Computed values

Task: estimate the r2SCAN result for a neutral Nb vacancy in Mg2NbRh4In in P4/mmm (32-atom cell).
Answer: DOS within ~0.4 eV of EF 0.319 states/eV per atom

Task: estimate the PBEsol+DMFT result for hexagonal BeY3CrS7 in #173 (remark: not the ground state).
Answer: max. long-lived d moment (PM state) 3.014 μ_B and largest unscreened (instantaneous) d-shell local moment 3.247 μ_B

Q: What does r2SCAN give for the (11-20) surface of Ti2CAs in R-3m (7.9 Å film)?
A: The mean distance to the closest neighbouring atom is 2.214 angstrom, the film thickness (nucleus to nucleus) is 7.285 angstrom and the smallest interatomic separation is 2.041 angstrom.

Task: estimate the EAM (force field) result for trigonal FeCo5 in #164.
Answer: mean atomic volume 11 Å³ per atom

Task: estimate the PBEsol result for the (001) surface of UWC2 in Pnma (11.0 Å film).
Answer: E_surf 3.4 J/m2

Q: What does HISS give for the (100) facet of orthorhombic La5NiTe2 in #55 (film 12.1 angstroms in thickness)?
A: The DOS within ~0.2 eV of EF is 0.957 states/eV per atom.

Q: What does PBEsol give for the (110) facet of cubic Cs2ScAgF6 in #225 (film 12.6 angstroms in thickness)?
A: The E_surf is 0.3 J/m2.

Task: estimate the r2SCAN result for the (100) facet of orthorhombic La2AgCu in #31 (film 4.7 angstroms in thickness).
Answer: DOS within ~0.2 eV of EF 1.135 states/eV per atom

Q: What does rVV10 give for an iodine atom occupying a selenium lattice site (site 3 of 3) in monoclinic W3MoSe3Te5 in #8 (1 out of 6)?
A: The calculated occupied-unoccupied gap is 0.000 eV.

Task: estimate the r²SCAN+SOC result for the (101) facet of tetragonal NbGa in #141 (film 10.7 angstroms in thickness).
Answer: calculated E_gap 0.0 eV

Q: What does r²SCANh give for orthorhombic Mg3NiO4 in #65?
A: The largest local magnetic moment (spin contribution) is 1.715 μ_B.

Q: What does r2SCAN give for rhombohedral K4ZnAsP in #160?
A: The lattice parameter a is 5.685 angstrom and the lattice constant c is 26.48 angstrom.